Simulation summary

a bilayer of α-In2Se3 (fourfold side down) on α-In2Se3 (fourfold side up) midway between AcBbA BcCaB and AcBbA CaAbC stacking (out-of-plane pressure of 1 GPa, stacking labeled bottom to top, anions in uppercase) was studied in optB86b-vdW (remark: not checked against measurements; a layer's own planes slip at some shifts, so it may keep its form only by symmetry; sensitive to the choice of valence shells), where its energy (enthalpy) relative to AcBbA BcCaB stacking equals 32.78 meV per unit cell and its vdW gap d_vdW (atomic plane to atomic plane) equals 2.982 angstrom.